DFT results

Formula  Symmetry  System  Theory  Remark  Substitution energy [eV]
Hf2Zn3Ga  Fmmm, #69  Mg replacing Zn (site 2 of 2), 1 in 18  LDA  doubtful: it includes the strain energy of another functional's geometry  1.12